First-principles data

CuCoY2 in No. 123
functional: LDA (VWN)
remark: not the ground state
magnetic moment: 0.12 μ_B/atom

Ta2Re7 in P-3m1
functional: MACE-MPA-0 (machine-learned potential)
elastic tensor component C44: 88.55 GPa
Poisson's ratio (Voigt–Reuss–Hill average): 0.369
speed of sound (longitudinal, polycrystalline): 4.931 km s⁻¹
vt (polycrystal): 2.245 km s⁻¹
θD^el: 302.0 K

Ir, +3% shear strain between [110] and [001]
functional: GFN1-xTB (tight binding)
elastic strain energy: 5.667 meV per atom
shear stress component: 3.575 GPa

Mo3TiAs8 in No. 6
functional: DFT (LDA)
DOS near EF (about ±0.4 eV): 0.470 states/eV per atom

CuCaO2 in No. 11, at 6 GPa
functional: DFT (r2SCAN)
DOS near EF (about ±0.2 eV): 0.229 states/eV per atom

Cu2Co3 in No. 166
functional: MACE-MPA-0 (machine-learned potential)
mean atomic volume: 11.3 A^3/atom

HBr3 in P21/m
functional: r2SCAN+D3(BJ)
optical absorption threshold at 10 per micron: 2.576 eV
reflectance at 589 nm: 14.23 %
refractive index n (λ = 589 nm): 2.203
k at 589 nm: 0.122
refractive index n (λ = 193 nm): 1.709
k at 193 nm: 0.546

CsAsF4 in No. 5
functional: SCAN
remark: doubtful: it includes the strain energy of another functional's geometry
formation energy per atom: -2.59 eV/atom